Crystal  Space group  Theory  Volume [Å³ per atom]
La$_3$N$_2$S  C2/m, no. 12  MACE-MPA-0 (machine-learned potential)  21
Ag$_3$AlGa$_2$O$_6$  C2/m, no. 12  CHGNet 0.3.0 (machine-learned potential)  12
Ca$_2$Ag$_3$Au$_3$Ga$_4$  Imm2, no. 44  DFT-LDA  18
ScAlGa  Cmcm  rSCAN  18